First-principles data

r2SCAN+D3(BJ) run on gamma-N4Si3 (space group Fd-3m), +5.4% shear strain between [001] and [110] finished: energy relative to the unstrained cell = 27.12 meV/atom, shear stress = 19.66 GPa
PBEsol run on SC16 AlAs finished: theoretical band gap = 0.3 eV [experiment: AlAs (F-43m): band gap = 2.15 eV (300 K)]
PET-OMat-S (machine-learned potential) run on Pb2Sn2SSe3 (space group Pmm2), +0.75% uniaxial strain along [010] finished: volume = 29 Å³ per atom
LDA run on CNiRh2Zn (space group P4/mmm) finished: energy of formation = -0.1 eV per atom
rev-vdW-DF2 run on Ga3Sb2 (space group P-3m1) finished: density of states within about 0.2 eV of the Fermi level = 0.363 states/eV per atom
vdW-DF2 run on Li3O4Rh (space group Cmmm) (remark: not the ground state) finished: density of states within about 0.2 eV of the Fermi level = 0.135 states/eV per atom, spin polarisation near the Fermi level = -30.77 %, largest spin moment on one atom = 0.872 μB
LDA run on CrSnO4 (space group Cmmm) finished: net moment = 0.3 μB per atom
r²SCAN run on GeIrLa (space group P4/nmm) finished: density = 10.05 g/cm³, mean distance to the nearest neighbour = 2.733 Å, lattice constant a = 4.201 Å, lattice constant c = 7.558 Å, mean distance from the Ir site to its 4 nearest neighbours = 2.546 Å
LDA (VWN) run on ordered Sc2Hf0.5Ti0.5In3 (space group I4/mmm), +2.25% biaxial strain in the (001) plane finished: net moment = 0.0 μB per atom
LDA run on CuF6Ge (space group P-1) finished: largest spin moment on one atom = 0.739 μB
PBEsol run on CoFe2Hf3Pt6 (space group C2/m) (remark: doubtful: it relaxed to a cell whose proportions differ from the given one's by over 8%) finished: energy of mixing from HfCoPt2 and HfFePt2 in the P4/mmm structure = 6.120 meV/atom, Poisson's ratio (Hill average) = 0.281, longitudinal speed of sound in a polycrystal = 4.748 km/s, transverse speed of sound in a polycrystal = 2.622 km/s, elastic Debye temperature = 353.6 K
LDA run on CuInNi2 (space group Fm-3m) finished: volume = 12 Å³ per atom